Simulation summary

r2SCAN+rVV10//rev-vdW-DF2 predicts that the reaction between adsorbed cyclo[C(CH(CH3)2)CHCHC(CH2)CHCH] and adsorbed O that yields adsorbed cyclo[C(C(CH3)2)CHCHC(CH2)CHCH] and OH on Ru(0001) (remark: the same calculation in rev-vdW-DF2 missed its lab check) has an activation energy Ea (reference: reactants adsorbed separately) of 1.78 eV. rev-vdW-DF2 gives the reaction CH3CCHC(CH3)O* + O* → CH3CCHC(CH2)O* + OH* on Mo(110) (remark: this method missed its lab check) an activation energy Ea (reference: reactants adsorbed separately) of 1.43 eV.